First-principles data

At the HSE level, Si-site Al (Al_Si) in low quartz (silicon dioxide) (most stable configuration of each charge state) (remark: the supercell may bias an open shell's anisotropy; not checked against measurements) shows a sensitivity of the defect formation energy to biaxial tensile strain in the (001) plane, charge state +1, electron chemical potential at the VBM of -31 meV/%, a dE_f/dε for uniaxial stress ∥ [100] (ε > 0 in tension, q = +1, EF = E_VBM, min. over orientations) of -27 meV/% and a strain coefficient of the formation energy (tension positive) for uniaxial loading along [100] with free lateral relaxation, most positive over orientations, charge +1, Fermi level at EV of 10 meV/%.
According to r²SCAN, Ti-site Cr (Cr_Ti) in anatase titania (most stable configuration of each charge state) (remark: the supercell may bias an open shell's anisotropy; not checked against measurements) has a sensitivity of the defect formation energy to biaxial tensile strain in the (001) plane, charge state -1, electron chemical potential at the VBM of -81 meV/% and a linear coefficient of E_f(ε) for uniaxial stress in the [100] direction, ε > 0 in tension, charge state -1, εF at the VBM of -33 meV/%.
According to r²SCAN, Mg-site B next to O-site F (B_Mg–F_O) in MgO (magnesia) (most stable configuration of each charge state) (remark: the supercell may bias an open shell's anisotropy; not checked against measurements) has a min. slope of formation energy vs. (001) biaxial tensile strain across orientational variants of the defect, q = +1, EF = VBM of -72 meV/%, a largest (most positive) strain derivative of the formation energy among defect orientations, (001) biaxial tension, charge state +1, Fermi level at the valence band maximum of -27 meV/%, a dE_f/dε for uniaxial stress ∥ [110] (ε > 0 in tension, q = +1, EF = E_VBM, min. over orientations) of -66 meV/% and a strain coefficient of the formation energy (tension positive) for uniaxial loading along [110] with free lateral relaxation, most positive over orientations, charge +1, Fermi level at EV of 15 meV/%.
At the HSEsol level, Ga-site Ag (Ag_Ga) in InGaZnO4 (IGZO) in P2/m (no cation disorder, lowest-energy defect geometry at each charge) (remark: the supercell may bias an open shell's anisotropy; not checked against measurements) shows a sensitivity of the defect formation energy to biaxial tensile strain in the (001) plane, charge state +1, electron chemical potential at the VBM of -67 meV/% and a linear coefficient of E_f(ε) for uniaxial stress in the [100] direction, ε > 0 in tension, charge state +1, εF at the VBM of 15 meV/%.
According to HSEsol, Mg on Al's site in rhombohedral LaAlO3 in R-3c (in its lowest form at each charge) (remark: rough, as the host's stress is far from linear; the supercell may bias an open shell's anisotropy; not checked against measurements) has a rate of change of formation energy with (001) in-plane biaxial tensile strain at charge 0 of -199 meV/%, a dE_f/dε for uniaxial stress ∥ [100] (ε > 0 in tension, q = 0, min. over orientations) of -43 meV/% and a dE_f/dε for uniaxial stress ∥ [100] (ε > 0 in tension, q = 0, max. over orientations) of -32 meV/%.
According to DD-r2SCAN, Hf-site Ir (Ir_Hf) in baddeleyite-type hafnium dioxide (most stable configuration of each charge state) (remark: the supercell may bias an open shell's anisotropy; not checked against measurements) has a rate of change of formation energy with (001) in-plane biaxial tensile strain at charge 0 of 92 meV/% and a dE_f/dε (uniaxial stress ∥ [100], tensile ε > 0, q = 0) of -7 meV/%.
At the DD-r2SCAN level, N on O's site in beta-Ga2O3 in C2/m (in its lowest form at each charge) (remark: the supercell may bias an open shell's anisotropy; not checked against measurements) shows a rate of change of formation energy with (001) in-plane biaxial tensile strain at charge 0 of -69 meV/% and a dE_f/dε (uniaxial stress ∥ [100], tensile ε > 0, q = 0) of -19 meV/%.
At the HSEsol level, Al-site Mg (Mg_Al) in θ-aluminium oxide in C2/m (most stable configuration of each charge state) (remark: the supercell may bias an open shell's anisotropy; not checked against measurements) shows a sensitivity of the defect formation energy to biaxial tensile strain in the (001) plane, charge state +1, electron chemical potential at the VBM of -132 meV/% and a linear coefficient of E_f(ε) for uniaxial stress in the [100] direction, ε > 0 in tension, charge state +1, εF at the VBM of -26 meV/%.
According to HSE, a Ti interstitial (Ti_i) in beta-silicon nitride in P63/m (most stable configuration of each charge state) (remark: the supercell may bias an open shell's anisotropy; not checked against measurements) has a sensitivity of the defect formation energy to biaxial tensile strain in the (001) plane, charge state +2, electron chemical potential at the VBM of -110 meV/% and a linear coefficient of E_f(ε) for uniaxial stress in the [100] direction, ε > 0 in tension, charge state +2, εF at the VBM of -32 meV/%.
At the DD-r2SCAN level, O-site N (N_O) in hafnon (hafnium orthosilicate) (most stable configuration of each charge state) (remark: the supercell may bias an open shell's anisotropy; not checked against measurements) shows a rate of change of formation energy with (001) in-plane biaxial tensile strain at charge 0 of -49 meV/%, a dE_f/dε for uniaxial stress ∥ [100] (ε > 0 in tension, q = 0, min. over orientations) of -50 meV/% and a dE_f/dε for uniaxial stress ∥ [100] (ε > 0 in tension, q = 0, max. over orientations) of 3 meV/%.
At the DD-r2SCAN level, a vacant O site (Va_O) in c-indium sesquioxide (most stable configuration of each charge state) (remark: the supercell may bias an open shell's anisotropy; not checked against measurements) shows a min. slope of formation energy vs. (001) biaxial tensile strain across orientational variants of the defect, q = +1, EF = VBM of -23 meV/%, a largest (most positive) strain derivative of the formation energy among defect orientations, (001) biaxial tension, charge state +1, Fermi level at the valence band maximum of -17 meV/%, a dE_f/dε for uniaxial stress ∥ [110] (ε > 0 in tension, q = +1, EF = E_VBM, min. over orientations) of -27 meV/% and a strain coefficient of the formation energy (tension positive) for uniaxial loading along [110] with free lateral relaxation, most positive over orientations, charge +1, Fermi level at EV of 10 meV/%.
According to DD-r2SCAN, Ga on Hf's site next to a vacancy of O in HfZrO4 in Pc (an ordered alloy, in its lowest form at each charge) (remark: the supercell may bias an open shell's anisotropy; not checked against measurements) has a sensitivity of the defect formation energy to biaxial tensile strain in the (001) plane, charge state +2, electron chemical potential at the VBM of 106 meV/% and a linear coefficient of E_f(ε) for uniaxial stress in the [100] direction, ε > 0 in tension, charge state +2, εF at the VBM of 3 meV/%.